Simulation summary

TiN(100) (clean surface), reaction SiMe2(nBu)(NMe2) → C8H20NSi* + H* (by C-H scission, with the H going to the surface's N; SiMe2(nBu)(NMe2) = butyl(dimethylamino)dimethylsilane), 1.16 nm² supercell by r2SCAN+rVV10 (remark: crowded by its periodic images) → H–N separation at the saddle point for the bond that forms 1.29 Å, dTS(C–H) of the bond cleaved in the reaction 1.51 Å, lower bound on the imaginary frequency of the transition state 1323 1/cm
α-cristobalite SiO2(101) with 2.4 OSiMe3 and 2.4 OH per nm², reaction O-H* + SiMe3(NMe2) → O-SiMe3* + HNMe2 (first ligand exchange), 1.63 nm² surface cell by r2SCAN+rVV10 → R(H-N) in the transition-state geometry, new bond 1.04 Å, R(Si-O) in the transition-state geometry, new bond 2.45 Å, d(O–H) at the TS (bond cleaved) 1.81 Å, d(Si–N) at the TS (bond cleaved) 1.89 Å, lower bound on the TS imaginary frequency 96 1/cm